Calculated properties

LaSe2 in P4/nmm
functional: r²SCAN + SOC
remark: The undoped crystal's own electrons and holes change the coefficient by 10 μV/K or more up to 10²⁰ per cm³ at 300 K, up to 10²¹ at 600 K and up to 10²¹ at 900 K, and the second set's often at heavier doping and lower temperature too. Those values hang on the overlap, and on giving electrons and holes the same relaxation time. r2SCAN can close a real gap
undoped Seebeck coefficient at 300 K in the density-of-states scattering model: 2 μV/K
undoped Seebeck coefficient at 600 K in the density-of-states scattering model: 4 μV/K
undoped Seebeck coefficient at 900 K in the density-of-states scattering model: 7 μV/K

CuK5Sb2 in R-3m, at 300 K
functional: r²SCAN+rVV10
third-order force as a percentage of the second-order force for classical thermal displacements: 29
percent of heat-carrying phonon scattering due to four-phonon processes: 23
tunnelling contribution as a percentage of thermal conductivity: 30